formula; space group; case; method; remark; defect formation energy [eV]
HfZrO4; I41md; neutral O vacancy (site 1 of 5), 24-atom cell, from the pure elements; GGA-PBEsol; -; 6.0
ScInN₂; P1; neutral Sc self-interstitial, 24-atom host supercell, chemical potentials taken from the elemental phases; GGA-PBEsol; doubtful: it relaxed to a cell whose proportions differ from the given one's by over 8%; 1.6
Hf₂Pd₉Sn; P4/mmm; neutral Hf antisite on the Pd site (site 4 of 4), 24-atom host supercell, chemical potentials taken from the elemental phases; PET-OMAD-S (machine-learned potential); -; 0.8
In₂Se; P6₃/mmc; neutral vacant In site, In-rich environment, 24 atoms per supercell; rMS-RPBEl; doubtful: it includes the strain energy of another functional's geometry; -0.3
TiCuAl₄; I4/mmm; neutral interstitial N atom, 24-atom host supercell, chemical potentials taken from the elemental phases; r²SCAN; -; -2.2
Ga₃AlAs₂Sb₂; Pm; neutral Al antisite on the Sb site (next to 4 Ga), 32-atom host supercell, chemical potentials taken from the elemental phases; GGA-PBEsol; -; 1.5
Ti₂Ta₂Co; I4/mmm; neutral vacant Ta site, 25-atom host supercell, chemical potentials taken from the elemental phases; r²SCAN; doubtful; 2.1
RhHg₂; P4/mmm; neutral vacant Rh site, Rh-rich environment, 24 atoms per supercell; GGA-PBEsol; -; 0.7
Mg4Au2Ag3; P-3m1; neutral Ag vacancy (14-fold site), 36-atom cell, from the pure elements; HSE; doubtful: it includes the strain energy of another functional's geometry; 0.6
Cs₂BaSn₂Te₄; C2/m; neutral Sn antisite on the Te site (7-fold site), 27-atom host supercell, chemical potentials taken from the elemental phases; HSE; -; 2.9
Mo3ReS4Se4; Imm2; neutral Re interstitial, 24-atom cell, from the pure elements; MACE-MPA-0 (machine-learned potential); doubtful: it includes the strain energy of another functional's geometry; 4.1
Cd8Se5Te3; P3m1; neutral Se interstitial, 48-atom cell, from the pure elements; GGA-PBEsol; -; 1.2